Computed values

ordered MgGe0.5Si0.5N2 (Pc, monoclinic) / GGA-PBEsol / a-axis lattice constant: 5.087 Å / unit-cell parameter b: 5.388 Å / c-axis lattice parameter: 8.278 Å / calculated density: 3.802 g/cm^3 / mean NN distance: 1.843 Å / lattice angle β of the conventional cell: 127.8 °
magnesium telluride MgTe, thin film exposing the (10-10) face, slab thickness of about 7 Å / PBE+D3(BJ) / calculated energy gap: 1.5 eV
Pt2GeSi, (100) film, about 10 Å thick ({110} on the underlying tetragonal axes) / GGA-PBEsol / mean density of states in a window of roughly ±0.2 eV centred on EF: 0.200 states/eV per atom
indium gallium aluminum nitride In2GaAl3N6 (Cm, monoclinic), mercury atom occupying an aluminum lattice site (site 3 of 3), 16.7% Hg substitution / GGA-PBEsol / a-axis lattice constant: 12.11 Å / unit-cell parameter b: 3.274 Å / c-axis lattice parameter: 7.917 Å / average distance from the impurity site to the 4 nearest atoms: 2.239 Å / ΔV/V (per-atom volumes): 3.911 %